With r²SCAN+rVV10, we obtain for the band of the Si-O stretch of OH bonded to Si (mixed with the motion of the slab's own bonds; the lower in wavenumber of 2 such; one mode per cell) at the reacting site before the step O-H* + O-HfI3* → (O)2HfI2* + HI (earlier: HfI4 binds at O-H and loses I as HI) on amorphous SiO$_2$ with 4.1 OH/nm² (1.5 nm² cell) (remark: one small patch, and a learned potential made the glass) a mean bond length ⟨r⟩ of the stretching bonds of 1.615 Å, a bond-projected interatomic force constant in Cartesian coordinates of 28.7 eV/Å² and a contrib. of named motion to band of 66 %.